Formula & Space group & System & Method & Remark & Work function [eV] \\
\hline
Ta$_4$Ga$_2$N(100) surface & No. 55 & 10.8 Å film & HSE12s & - & 4.42 \\
CrCo$_5$(100) surface & No. 12 & 14.7 Å film & r²SCAN & doubtful & 4.43 \\